Computed values

rev-vdW-DF2//r²SCAN+rVV10 predicts that the reaction O-Mn(EtCp)* + H2 → O-MnH* + EtCpH (co-reactant's ligand exchange; following O-H* + Mn(EtCp)2 → O-Mn(EtCp)* + EtCpH; the grafted Mn is bonded to one O and one OH of the surface) on alpha-cristobalite SiO2 (101) surface, single silanol coverage 4.9 /nm² (surface supercell of 1.63 nm²) (remark: not checked against measurements) has an E_ads before reaction (negative = bound) of -0.04 eV, a ΔE_rxn from the separated reactants to the separated products of 1.22 eV, an E_rxn with the gaseous product still adsorbed, relative to the separated reactants of 0.41 eV and a product desorption energy of 0.81 eV.

rev-vdW-DF2//r²SCAN+rVV10 gives the etch step (*N)2(*NH)Si(CH3) + HF(g) → (*N)2(*NH)SiF + CH4(g) (HF replacing CH3) on β-Si3N4(0001) (NH2: 6.0 nm⁻², NH: 6.0 nm⁻²) (in-plane cell area of 1.50 nm²) (remark: not checked against measurements) an adsorption energy E_ads before reaction (negative = exothermic) of -0.74 eV, a ΔE (separated reactants → separated products) of -1.70 eV, an energy of reaction from infinitely separated reactants to surface-bound products prior to desorption of -1.83 eV and a desorption energy of the gas-phase product of 0.13 eV.

RPBE//r²SCAN+rVV10 gives the reaction O-SiH3* + H2O → O-SiH2(OH)* + H2 (co-reactant's ligand exchange; following O-H* + SiH3(NiPr2) → O-SiH3* + HNiPr2; the grafted Si is bonded to one O of the surface) on (0001) surface of α-Al2O3, hydroxylated with 15.3 bridging OH per nm² (simulation cell of area 1.37 nm²) (remark: not checked against measurements) an adsorption energy E_ads of the reactant (negative = exothermic) of -0.25 eV, a ΔE_rxn (separated reactants → separated products) of -0.86 eV, a net energy change for adsorption plus surface reaction, starting from separated reactants and excluding product desorption of -0.83 eV and a gaseous product desorption energy of -0.03 eV.

HSE06-D3(BJ)//r²SCAN+rVV10 predicts that the etch step (*Ge)(*GeH)2Ge• + COF2(g) → (*Ge)(*GeH)2GeF + COF(g) (the dangling bond taking F from COF2) on (110)-oriented germanium in which every top surface atom carries one H atom (in-plane cell area of 1.36 nm²) (remark: not checked against measurements) has an adsorption energy E_ads before reaction (negative = exothermic) of -0.17 eV, a ΔE (separated reactants → separated products) of 0.54 eV, an energy of reaction from infinitely separated reactants to surface-bound products prior to desorption of 0.36 eV and a desorption energy of the gas-phase product of 0.18 eV.